Within r2SCAN+rVV10, the reaction Si-OH + H2S → Si-SH + H2O of one molecule with one Si-OH bond in OH-containing amorphous SiO2 (OH/Si molar ratio 1/6, cell composition Si36O75H6) (at one 1.61 Å bond picked for a low transition state, with the attacked Si bonded to 4 O, and the leaving O to 1 H and 1 Si at an angle of 125° to the bond, in the product) (remark: the glass is a bond-switching model) is found to have a distance between the attacked Si and the S of the molecule of 2.09 Å.